DFT results

hydroxylated monoclinic HfO₂(1̄11) surface (2.3 terminal OH/nm², 2.3 bridging OH/nm²), surface Hf atom (bonded to 6 O, and to N of the adsorbate; 1.7 Å below the adsorbate-free surface's top heavy atom; one of 2 alike) beside intact adsorbed Zr(NMe2)4, adsorbate coverage of 0.76 per nm²
functional: r²SCAN on r²SCAN+rVV10 geometries
remark: at best metastable, as a reacted form is lower
Bader charge of Hf (ground state): 2.65 e
Bader charge of Hf (with the core hole, counting its charge): 2.77 e
range of the initial-state Hf 4f7/2 shifts over the like atoms (highest less lowest): 0.21 eV